First-principles data

According to HSE06, NaClF₂ (R3̄m, rhombohedral) has a theoretical smallest direct gap of 4.23 eV.

At the r²SCAN level, EuAgBi (Pnma, orthorhombic) shows a crystallographic density Dx of 9.29 g cm⁻³, an energy relative to competing phases of 9 meV/atom, a cohesive energy of 3.13 eV per atom and a DOS at the Fermi level of 0.14 per eV per atom.

According to PBE, Fe₂ZrAl (Fm3̄m, cubic) has a volume per atom of 13.8 A^3/atom.

According to PBE, TlNi₂S₂ (I4/mmm, tetragonal) has a net magnetic moment μ of 0.00 Bohr magnetons per atom.

According to HSE06+D3, HfS₂ (P6₃/mmc, hexagonal) has a volume per atom of 21.2 A^3/atom.

At the r2SCAN+rVV10 level, CsIClF3 (Immm) shows a volume per atom of 23.9 A^3/atom.

When Dy2S3 (δ, P21/m) is measured, the density is 5.91 g/cm³ (x-ray). According to r2SCAN+rVV10, Dy₂S₃ (R3̄c, rhombohedral) has a crystallographic density Dx of 5.60 g cm⁻³ and an energy relative to competing phases of 37 meV/atom.

At the r2SCAN+U level, PbNi₂F₆ (P3̄1m, trigonal) shows a theoretical Eg of 4.61 eV.